reaction Ru(acac)2(CO)2* → Ru(acac)(CO)2* + acac* on Ru(0001) precovered with 1.3 acac per nm², 1.59 nm² cell, acac: acetylacetonate | rev-vdW-DF2 (remark: the barrier may be too high, as the path starts above the reactants' lowest state; the saddle is mainly another motion than the bond's breaking) | stretched Ru-O bond length in the TS geometry (bond breaking) 2.20 Å | magnitude of the imaginary frequency at the transition state in the rigid-slab approximation 98 1/cm | Bader charge on the adsorbate in the transition state (net) -1.45 e | ZPE correction to Ea,fwd -0.05 eV